With r2SCAN+rVV10, we obtain for Be₅Te₃Se₂ (space group C2) a ΔHf of -0.6 eV per atom.

With r2SCAN+rVV10, we obtain for Sb₃Te₂Se₂ (space group C2/m) a net magnetic moment μ of 0.0 μB per atom.

With DFT (r2SCAN), we obtain for Mg₂Ta₂O₇ (space group C2/m) a static dielectric constant ε0 of 14.

With an optimally tuned hybrid (PBE-based, with a spin-orbit correction), we obtain for ZrSnO₄ (space group Cmmm) a calculated Eg^dir − Eg (optimally tuned hybrid) of 0.00 eV.

Calculations on MgHf₃O (space group Cmcm) with DFT (r2SCAN) yield a ΔHf of -1.0 eV per atom.

Calculations on a (210)-oriented AlNb₃O₉ surface (space group Pmc2₁) with DFT (r2SCAN) yield a γ_surf of 0.7 J m⁻².

With DFT (r2SCAN), we obtain for HfNi₂ (space group I4/mmm) a net magnetic moment μ of 0.0 μB per atom.

Calculations on LiScS₂ (space group R3̄m) with GW (G₀W₀@r2SCAN) yield a calculated energy band gap of 3.2 eV.